[DD-r2SCAN] bixbyite In2O3 (space group Ia-3), interstitial H next to interstitial O, net spin 1 μB at charge 0 and 0 μB at charge -1 (remark: one charge is never the lowest (negative U)): mass-weighted structural difference ΔQ = (Σ mi ΔR_i²)^½ between charge states 0 and -1 = 4.19 amu^½ Å, peak atomic displacement for the 0/-1 charge-state pair = 0.20 angstrom
[HISS] zinc selenide, silver incorporated on the zinc sublattice (AgZn), total magnetic moment 1 μB for q = 0 and 0 μB for q = -1: mass-weighted structural difference ΔQ = (Σ mi ΔR_i²)^½ between charge states 0 and -1 = 2.31 amu^½ Å, peak atomic displacement for the 0/-1 charge-state pair = 0.09 angstrom
[DFT-r2SCAN] gallium nitride, complex formed by a native nitrogen interstitial and indium incorporated on the gallium sublattice (N(i)–In(Ga)), total spin moment of 2 μB in the +1 charge state and 1 μB in the 0 charge state, with a metastable structure in the 0 charge state (remark: the pair isn't bound at some charges): mass-weighted structural difference ΔQ = (Σ mi ΔR_i²)^½ between charge states +1 and 0 = 3.99 amu^½ Å, peak atomic displacement for the +1/0 charge-state pair = 0.55 angstrom
[DFT-r2SCAN] m-zirconia, lanthanum incorporated on the zirconium sublattice (LaZr), total magnetic moment 2 μB for q = +1 and 1 μB for q = 0 (remark: the same atoms are lower as another defect; one charge would lose its carrier to a band): mass-weighted structural difference ΔQ = (Σ mi ΔR_i²)^½ between charge states +1 and 0 = 2.15 amu^½ Å, peak atomic displacement for the +1/0 charge-state pair = 0.29 angstrom